First-principles data

According to r2SCAN meta-GGA, ZnIn2N [Cmcm] (+3% [100] uniaxial strain, lateral dimensions fixed) has an electronic DOS in a window of about ±0.2 eV centered on the Fermi energy of 0.209 states/eV per atom, a strain energy per atom of 6.548 meV per atom and a longitudinal stress in uniaxial tension (+) or compression (−) of 4.250 GPa.
At the r²SCAN+rVV10 level, a two-dimensional crystal of MoTaS2Se2 (+4% uniaxial strain along the shortest lattice vector) shows an electronic DOS in a window of about ±0.2 eV centered on the Fermi energy of 0.418 states/eV per atom.
According to r²SCAN-L, ZnAuNi2 [I4/mmm] (remark: doubtful: the average over energy may be far from the value at the Fermi level itself, and can even change the other way) has an electronic DOS in a window of about ±0.2 eV centered on the Fermi energy of 0.887 states/eV per atom.
According to HSE06 hybrid DFT, TaO [P4/nmm] has an electronic DOS in a window of about ±0.2 eV centered on the Fermi energy of 0.494 states/eV per atom and a mean carrier speed at the Fermi energy of 5.293 10⁵ m/s.